Computed values

Calculations on the band of the bend of SiH bonded to Ge (one mode per cell) at the reacting site after the step SiH3* → SiH* + H2(g) (at two bonded surface atoms (Ge-SiH3 and Ge-H)) on otherwise H-terminated Ge(110) (1.4 nm² cell) with PBEsol (remark: the product may have lower forms) yield a harm. freq. of 504 1/cm.

Calculations on the band of the rock of AsH2 bonded to Si (one mode per cell) at the reacting site after the step AsH3(g) → AsH2* + H* (at the two atoms of one dimer (bare Si and bare Ge)) on pristine Si(001)(2×1) (2.4 nm² cell) with rev-vdW-DF2 (remark: the product may have lower forms) yield a harm. freq. of 610 1/cm.

With rev-vdW-DF2, we obtain for the band of the O-H stretch of weakly hydrogen-bonded OH bonded to Si (one mode per cell) at the reacting site before the step O-H* + Hf(MeCp)2Me(OMe) → O-Hf(MeCp)2(OMe)* + CH4 on SiO2(101) (α-cristobalite, 4.9 single silanols/nm²) (1.6 nm² cell) (remark: such values missed their lab check in r2SCAN+rVV10) a harm. freq. of 3540 1/cm.

Calculations on a gain peak (mostly the O-H stretch of hydrogen-bonded OH bonded to Si) in the infrared difference spectrum (after less before, reacting groups only, field normal to the surface, 20 cm-1 line width) of the step O-H* + SiMe3(NMe2) → O-SiMe3* + HNMe2 on (0001)-oriented SiC (4H polytype) with one OH bonded to each uppermost silicon atom (1.0 nm² cell) with r2SCAN+rVV10 (remark: an idealized termination; the product may have lower forms) yield a harm. freq. of 3739 1/cm.